crystal	symmetry	case	functional	remark	result
benitoite-type BaSi4O9	-	Re_Si defect (4-fold site), site fraction 1/8	r²SCAN+D3(BJ)-ATM	-	net spin magnetisation per cell 1 Bohr magnetons; max. atomic spin moment m_s 0.512 Bohr magnetons
CaPd3S4	Pm-3n	N substituting for S, 1 in 16	r²SCAN+rVV10	-	net spin magnetisation per cell 1 Bohr magnetons; max. atomic spin moment m_s 0.598 Bohr magnetons
MnBi2GeS6	R3	neutral V_Bi defect (site 1 of 2), supercell of 30 atoms	DFT-r2SCAN	not the ground state; doubtful: the cells may differ in a second way, such as a distortion that only some of them made, so their differences needn't come from the stated change	net spin magnetisation per cell 10 Bohr magnetons; max. atomic spin moment m_s 4.206 Bohr magnetons
NaBH3	P-1	neutral H vacancy (site 3 of 3), 60-atom cell	DFT-PBEsol	-	net spin magnetisation per cell 1 Bohr magnetons; max. atomic spin moment m_s 0.110 Bohr magnetons
rock-salt PbS	-	Se_Pb defect, site fraction 1/16	DFT-PBEsol	doubtful: the moment doesn't fit the electron count, so bands are partly filled on this k-mesh	net spin magnetisation per cell 0.667 Bohr magnetons; max. atomic spin moment m_s 0.161 Bohr magnetons
Ba4SeTe3	Pmmm	Sb_Te defect (site 2 of 2), site fraction 1/12	TM	-	net spin magnetisation per cell 1 Bohr magnetons; max. atomic spin moment m_s 0.269 Bohr magnetons
CaMg2MnSe4	Fmmm	As substituting for Se (next to 1 Ca, 4 Mg and 1 Mn), 1 in 16	DFT-r2SCAN	-	net spin magnetisation per cell 1 Bohr magnetons; max. atomic spin moment m_s 4.477 Bohr magnetons
Ba3SiO5	I4/mcm	Na_Ba defect (10-fold site), site fraction 1/12	DFT-r2SCAN	-	net spin magnetisation per cell 1 Bohr magnetons; max. atomic spin moment m_s 0.248 Bohr magnetons
Ag2MnF6	C2/m	O_F defect (site 2 of 2), x_O = 5.56%	DFT-r2SCAN	doubtful: the run may have ended in a false, metastable or unconverged electronic or spin state	net spin magnetisation per cell 10 Bohr magnetons; max. atomic spin moment m_s 2.865 Bohr magnetons
NiPtO3	R-3	F_O defect, site fraction 1/24	DFT-r2SCAN	not the ground state; doubtful	net spin magnetisation per cell 17 Bohr magnetons
2H-Si	-	Au_Si defect, site fraction 1/48	TASK	-	net spin magnetisation per cell 1.001 Bohr magnetons; max. atomic spin moment m_s 0.135 Bohr magnetons
L12 CrPt3	-	Bi_Pt defect, site fraction 1/24	DFT-PBEsol	doubtful	net spin magnetisation per cell 24 Bohr magnetons
β-Ge3N4	P63/m	Ir substituting for Ge, 1 in 18	DFT-r2SCAN	-	net spin magnetisation per cell 1 Bohr magnetons; max. atomic spin moment m_s 0.369 Bohr magnetons
PNO	P32	C substituting for N, 16.7% C	DFT (LDA)	-	net spin magnetisation per cell 1 Bohr magnetons; max. atomic spin moment m_s 0.357 Bohr magnetons
SrPS3	P2_1/c	Sn_P defect, x_Sn = 25%	AM05	-	net spin magnetisation per cell 0.997 Bohr magnetons; max. atomic spin moment m_s 0.189 Bohr magnetons
Y3TaO7	Cmcm	Mo substituting for Ta, 1 in 4	r²SCAN+rVV10	-	net spin magnetisation per cell 1 Bohr magnetons; max. atomic spin moment m_s 0.598 Bohr magnetons
La2NiZnO6	C2/m	neutral H_i defect, supercell of 40 atoms	DFT-PBEsol	doubtful: the moment doesn't fit the electron count, so bands are partly filled on this k-mesh	net spin magnetisation per cell 0.794 Bohr magnetons; max. atomic spin moment m_s 0.232 Bohr magnetons
AgCu7	Fmmm	Co substituting for Cu (site 2 of 3), 1 in 28	DFT-PBEsol	doubtful	net spin magnetisation per cell 0.712 Bohr magnetons
ScInO3	R-3	Cl_O defect, x_Cl = 16.7%	DFT-PBEsol	doubtful	net spin magnetisation per cell 0.260 Bohr magnetons; max. atomic spin moment m_s 0.097 Bohr magnetons
BaLaAgS3	Cmcm	Bi substituting for S (5-fold site), 1 in 18	DFT-HSE06	-	net spin magnetisation per cell 1 Bohr magnetons; max. atomic spin moment m_s 0.320 Bohr magnetons
PbFAt	-	Ag_Pb defect in a sheet, site fraction 1/8	DFT-PBEsol	doubtful	net spin magnetisation per cell 0.123 Bohr magnetons; max. atomic spin moment m_s 0.021 Bohr magnetons
HSbS2	P-1	neutral Sb_S defect (next to 1 H), supercell of 32 atoms	r²SCAN+rVV10	doubtful	net spin magnetisation per cell 0.333 Bohr magnetons; max. atomic spin moment m_s 0.074 Bohr magnetons
La2BiFeO6	R3	neutral Bi_La defect (site 2 of 2), supercell of 30 atoms	DFT-PBEsol	-	net spin magnetisation per cell 15 Bohr magnetons; max. atomic spin moment m_s 3.891 Bohr magnetons
B2 CoSi	-	In_Co defect, x_In = 6.25%	DFT-r2SCAN	doubtful	net spin magnetisation per cell 10.74 Bohr magnetons
orthorhombic CuGeO3	Pmma	Mg substituting for Ge, 1 in 6	DFT-r2SCAN	not the ground state	net spin magnetisation per cell 4 Bohr magnetons; max. atomic spin moment m_s 0.673 Bohr magnetons
Na2AgTlF6	R3	neutral Tl_i defect, supercell of 30 atoms	DFT-r2SCAN	doubtful	net spin magnetisation per cell 0.125 Bohr magnetons; max. atomic spin moment m_s 0.037 Bohr magnetons
SiO2	Ibam	Zn_Si defect (site 2 of 2), site fraction 1/12	r²SCAN+rVV10	-	net spin magnetisation per cell 2 Bohr magnetons; max. atomic spin moment m_s 0.426 Bohr magnetons
CdNiC2O6	R-3	Co_Ni defect, site fraction 1/7	r²SCAN+rVV10	-	net spin magnetisation per cell 15 Bohr magnetons; max. atomic spin moment m_s 2.657 Bohr magnetons
6H-ZnS	P6_3mc	neutral V_Zn defect (site 1 of 3), supercell of 36 atoms	DFT (LDA)	doubtful	net spin magnetisation per cell 0.000 Bohr magnetons
In3AlAs2Sb2	P1	neutral V_In defect (site 1 of 3), supercell of 32 atoms	DFT-HSE06	doubtful	net spin magnetisation per cell 0.499 Bohr magnetons; max. atomic spin moment m_s 0.147 Bohr magnetons
FeSi-type RuGe	-	S_Ge defect, site fraction 1/16	DFT (LDA)	doubtful: a missing or small moment may come from starting with too little spin, or none	net spin magnetisation per cell 0.004 Bohr magnetons; max. atomic spin moment m_s 0.000 Bohr magnetons
In2Ti2O7	C2/m	P substituting for O (2-fold site), 1 in 21	vdW-DF	-	net spin magnetisation per cell 1 Bohr magnetons; max. atomic spin moment m_s 0.729 Bohr magnetons